Simulation summary

transition-state theory on rev-vdW-DF2//r2SCAN+rVV10 predicts that the reaction Ru(tmm)(CO)3 → Ru(tmm)(CO)2* + CO (Ru(tmm)(CO)3 = tricarbonyl(trimethylenemethane)ruthenium) at a full inhibitor layer of (dimethylamino)trimethylsilane (bound by SiMe3(NMe2) + H* → SiC3H9* + C2H7N; 2.7 per nm²) on amorphous Al2O3 with 7.2 OH per 100 Å² of surface (cell footprint 1.11 nm², gas pressure set to 10 Pa) (remark: not checked against measurements; a higher saddle may lie on the way; from a constrained structure, not a true saddle; one patch of a glass that a learned potential made; the slab has a lower form; with estimated vibrations) has an Arrhenius E_a of the reaction from the adsorbed state at 250 °C of 3.43 eV, a log10 of the rate constant from the adsorbed state in s⁻¹ at 250 °C of -19.7 and a log10 of the reaction probability per surface collision at 250 °C of -32.8.